compound	system	theory	remark	net GPC (Mo, 100 °C) [atoms/nm²]	net GPC (Mo, 200 °C) [atoms/nm²]	net GPC (Mo, 300 °C) [atoms/nm²]	net GPC (Mo, 400 °C) [atoms/nm²]
thermal atomic layer deposition of Mo on Mo(110) from Mo(CH2CHCH2)4 and NH3, with Mo(CH2CHCH2)4 dosed first	doses: 10 Pa for 2 s then 100 Pa for 10 s, with 5 s purges	a mean-field microkinetic model on rev-vdW-DF2 (worse than guessing on published processes)	this model missed its lab check; the precursor already loosens a ligand as it lands; the model has no sink for the precursor's carbon, so any that stays limits growth; no growth of Mo, with solid C favoured; that may be false, as this functional puts deposition too far uphill	0.00	0.00	0.00	0.00